Computed values

According to DFT (r2SCAN), monoclinic Na4LiOsO6 (#12) has a cohesive energy with SOC of 4.22 eV per atom.
According to DFT (r2SCAN), Ca2LuTaO6 (P21/c) has a cohesive energy with SOC of 6.77 eV per atom.
At the DFT (r2SCAN) level, tetragonal ScHf3Cu2 (#99) shows a cohesive energy with SOC of 5.09 eV per atom.
At the DFT (r2SCAN) level, monoclinic K2Na2OsO6 (#12) shows a cohesive energy with SOC of 4.15 eV per atom.
At the DFT (r2SCAN) level, hexagonal K3IrO3 (#194) shows a cohesive energy with SOC of 3.74 eV per atom.
According to r²SCAN+rVV10, monoclinic IrHCl6 (#12) has a cohesive energy with SOC of 2.68 eV per atom.
At the DFT (r2SCAN) level, Rb2PtO2 (I4/mmm) shows a cohesive energy with SOC of 3.62 eV per atom.
At the DFT (r2SCAN) level, KNaHfF6 (P-31c) shows a cohesive energy with SOC of 5.12 eV per atom.
At the DFT (r2SCAN) level, cubic MgTiIrAl (#216) shows a cohesive energy with SOC of 4.81 eV per atom.
At the DFT (r2SCAN) level, NaPtRhO4 (Imma) shows a cohesive energy with SOC of 4.35 eV per atom.
According to r²SCAN+rVV10, triclinic C14H30N8O4Pt (#2) has a cohesive energy with SOC of 4.38 eV per atom.
According to DFT (r2SCAN), HfZr2Ni9 (P4/mmm) has a cohesive energy with SOC of 5.28 eV per atom.